DFT results

compound & space group & experimental value & functional & remark & result \\
\hline
Li2MnBeP2 & P4/nmm & - & r2SCAN+rVV10 & - & largest atomic moment 3.64 μB; magnetisation 0.00 T; lead of parallel spins over the best other order -610 meV per magnetic atom \\
rhombohedral TcCu$_2$Br$_6$ & R-3, no. 148 & - & r2SCAN+rVV10 & - & largest atomic moment 2.07 μB; magnetisation 0.00 T; lead of parallel spins over the best other order -20 meV per magnetic atom \\
rhombohedral EuPb$_3$Cl$_8$ & R-3m, no. 166 & - & r2SCAN+rVV10 & the magnetic order is undecided & largest atomic moment 6.82 μB; magnetisation 0.23 T; size of the spin polarisation at Fermi level 76 %; lead of parallel spins over the best other order 0.0 meV per magnetic atom \\
PbBiFeTiO6 & Imm2 & - & r2SCAN+U & - & largest atomic moment 3.76 μB; magnetisation 0.00 T; lead of parallel spins over the best other order -13 meV per magnetic atom \\
rhombohedral Ga$_3$Rh$_3$NiMn & R-3m, no. 166 & - & DFT-PBE & - & largest atomic moment 3.59 μB; magnetisation 0.00 T; size of the spin polarisation at Fermi level 0.0 %; lead of parallel spins over the best other order -67.4 meV per magnetic atom \\
YFeC & P42/mmc & - & DFT-r2SCAN & - & largest atomic moment 2.01 μB; magnetisation 0.00 T; size of the spin polarisation at Fermi level 0.0 %; lead of parallel spins over the best other order -191.8 meV per magnetic atom \\
orthorhombic Mn$_3$Sc$_2$Ge & Ama2, no. 40 & - & DFT-r2SCAN & - & largest atomic moment 3.48 μB; magnetisation 0.00 T; size of the spin polarisation at Fermi level 0.0 %; lead of parallel spins over the best other order -68 meV per magnetic atom \\
monoclinic Ir$_2$NpGe$_2$ & P2$_1$/m, no. 11 & - & DFT-r2SCAN & - & largest atomic moment 3.70 μB; magnetisation 0.00 T; size of the spin polarisation at Fermi level 0.0 %; lead of parallel spins over the best other order -9 meV per magnetic atom \\
Ba2LaTi2O7 & I4/mmm & - & DFT-r2SCAN & the magnetic order is undecided & largest atomic moment 0.18 μB; magnetisation 0.00 T; size of the spin polarisation at Fermi level 0.0 %; lead of parallel spins over the best other order -1 meV per magnetic atom \\
hexagonal Fe$_3$Ta$_4$ & P6/mmm, no. 191 & - & DFT-r2SCAN & - & largest atomic moment 2.09 μB; magnetisation 0.54 T; size of the spin polarisation at Fermi level 22 %; lead of parallel spins over the best other order 11 meV per magnetic atom \\
trigonal Ir$_2$Fe$_3$ & P-3m1, no. 164 & - & DFT-r2SCAN & - & largest atomic moment 3.05 μB; magnetisation 0.51 T; size of the spin polarisation at Fermi level 36 %; lead of parallel spins over the best other order -73 meV per magnetic atom \\
Ra2TiTaO6 & Fm-3m & - & DFT-r2SCAN & - & largest atomic moment 0.56 μB; magnetisation 0.08 T; size of the spin polarisation at Fermi level 76 %; lead of parallel spins over the best other order 12 meV per magnetic atom \\
RbOsO3 & P-6m2 & - & DFT-r2SCAN & - & largest atomic moment 0.77 μB; magnetisation 0.00 T; lead of parallel spins over the best other order -96 meV per magnetic atom \\
orthorhombic Fe$_2$MnN & C222$_1$, no. 20 & - & DFT-r2SCAN & - & largest atomic moment 2.98 μB; magnetisation 0.00 T; size of the spin polarisation at Fermi level 0.0 %; lead of parallel spins over the best other order -8 meV per magnetic atom \\
BiGeOsO6 & P312 & - & DFT-r2SCAN & - & largest atomic moment 1.31 μB; magnetisation 0.00 T; lead of parallel spins over the best other order -66 meV per magnetic atom \\
tetragonal MoFe$_2$O$_6$ & I4/mmm, no. 139 & - & DFT-PBE & - & largest atomic moment 3.13 μB; magnetisation 0.00 T; lead of parallel spins over the best other order -586.6 meV per magnetic atom \\
tetragonal CrThSi & P4/nmm, no. 129 & - & DFT-PBE & - & largest atomic moment 2.13 μB; magnetisation 0.00 T; size of the spin polarisation at Fermi level 0.0 %; lead of parallel spins over the best other order -61 meV per magnetic atom \\
Li2FeO3 & Cc & - & r2SCAN+U & - & largest atomic moment 3.34 μB; magnetisation 0.00 T; lead of parallel spins over the best other order -14.4 meV per magnetic atom \\
monoclinic V$_2$NaF$_6$ & C2/m, no. 12 & - & r2SCAN+rVV10 & the magnetic order is undecided & largest atomic moment 1.88 μB; magnetisation 0.52 T; lead of parallel spins over the best other order 0.0 meV per magnetic atom \\
tetragonal Rh$_3$FeN & P4/mmm, no. 123 & - & DFT-PBE & - & largest atomic moment 2.54 μB; magnetisation 0.00 T; size of the spin polarisation at Fermi level 0.0 %; lead of parallel spins over the best other order -38 meV per magnetic atom \\
trigonal Rh$_2$PtO$_4$ & P-3m1, no. 164 & - & DFT-r2SCAN & the magnetic order is undecided & largest atomic moment 0.23 μB; magnetisation 0.14 T; size of the spin polarisation at Fermi level 87 %; lead of parallel spins over the best other order 0.0 meV per magnetic atom \\
mariinskite (beryllium chromite) & - & ordered moment 1.55 μB (for Cr, 4.2 K, Cr I site) & DFT-r2SCAN & - & largest atomic moment 2.44 μB; magnetisation 0.00 T; lead of parallel spins over the best other order -24 meV per magnetic atom \\
hexagonal Ga$_6$Fe$_6$Ti & P6/mmm, no. 191 & - & DFT-r2SCAN & - & largest atomic moment 2.53 μB; magnetisation 0.88 T; size of the spin polarisation at Fermi level 6 %; lead of parallel spins over the best other order 5.2 meV per magnetic atom \\
monoclinic Cr$_2$ScK$_4$F$_{12}$ & Cm, no. 8 & - & r2SCAN+U & - & largest atomic moment 3.11 μB; magnetisation 0.00 T; lead of parallel spins over the best other order -8 meV per magnetic atom \\